DFT results

Crystal; Space group; Functional; Result
monoclinic RhMgYSi₂; C2/m, No. 12; r2SCAN; mean imaginary part of the interband dielectric function from 800 to 2500 nm 24
tetragonal Al₆TaHf; P4/mmm, No. 123; r2SCAN; "Hf 5d orbital occupancy per atom 3.6; centre of gravity of the occupied Hf 5d states with respect to the Fermi energy -2.18 eV; Ta 5d orbital occupancy per atom 4.5; centre of gravity of the occupied Ta 5d states with respect to the Fermi energy -2.32 eV; Al 3p orbital occupancy per atom 2.1; centre of gravity of the occupied Al 3p states with respect to the Fermi energy -3.80 eV"
Ca2Ir2GaSi; P4mm; r2SCAN; "Ir–Si nearest-neighbor distance 2.40 Å; Ir–Ga nearest-neighbor distance 2.54 Å; Ca–Ir nearest-neighbor distance 3.02 Å; Ca–Ga nearest-neighbor distance 3.09 Å"
Li5PaS5; C2/m; r2SCAN; "Li–S nearest-neighbor distance 2.43 Å; Pa–S nearest-neighbor distance 2.60 Å"
orthorhombic Ni₆GeB₂; Immm, No. 71; r2SCAN; "Ni 3d orbital occupancy per atom 8.8; centre of gravity of the occupied Ni 3d states with respect to the Fermi energy -2.32 eV; Ge 4s orbital occupancy per atom 1.4; centre of gravity of the occupied Ge 4s states with respect to the Fermi energy -10.40 eV; Ge 4p orbital occupancy per atom 3.1; centre of gravity of the occupied Ge 4p states with respect to the Fermi energy -5.18 eV"
tetragonal Pd₄CaSi₃; P4/mmm, No. 123; r2SCAN; "mean Ca Bader volume 12.8 Å^3; mean Pd Bader volume 18.9 Å^3; mean Si Bader volume 14.6 Å^3"
LaCuZnFeO6; Pc; r2SCAN+U; "stiffness coefficient c44 35.0 GPa; stiffness coefficient c55 72.2 GPa; stiffness coefficient c66 24.8 GPa; stiffness coefficient c15 -48.0 GPa; stiffness coefficient c25 -16.9 GPa; stiffness coefficient c35 -12.8 GPa"
monoclinic C₁₀H₆CuN₄O₄; P2₁/c, No. 14; r2SCAN+rVV10; "mean Cu Bader volume 10.5 Å^3; mean C Bader volume 8.0 Å^3; mean O Bader volume 16.2 Å^3; mean N Bader volume 13.7 Å^3; mean H Bader volume 5.5 Å^3"
monoclinic CaNb₂O₁₁P₂; C2/c, No. 15; HSE06; calculated band-gap energy 4.15 eV
tetragonal Ni₄Y₂Ge₃P; P4mm, No. 99; r2SCAN; mean imaginary part of the interband dielectric function from 800 to 2500 nm 23
monoclinic MnTl₂Sb₂Se₆; C2/m, No. 12; r2SCAN+rVV10; "mean Tl Bader volume 29.5 Å^3; mean Mn Bader volume 11.5 Å^3; mean Sb Bader volume 21.0 Å^3; mean Se Bader volume 30.9 Å^3"
rhombohedral Np₃PtTl₂O₁₂; R3̄m, No. 166; HSE06; calculated band-gap energy 2.57 eV